{"formula": "Cu5SeS4", "sg": "C2/m", "xc": "r²SCAN+rVV10", "D_calc [g/cm3]": 5.13, "E_compound − E_competing phases [meV per atom]": 5, "cohesive energy of the solid [eV per atom]": 3.83, "N(EF) [per eV per atom]": 0.27}
{"formula": "LaNb3Ga2B6 (lanthanum niobium gallium boride)", "sg": "C2/m, #12", "case": "nonmagnetic calculation", "xc": "r2SCAN meta-GGA", "D_calc [g/cm3]": 6.42, "cohesive energy of the solid [eV per atom]": 5.99, "N(EF) [per eV per atom]": 0.328}